compound	symmetry	theory	electronic density of states near the Fermi level (within about 0.4 eV) [states/eV per atom]
NaAlSi	P4/nmm	DFT (LDA)	0.156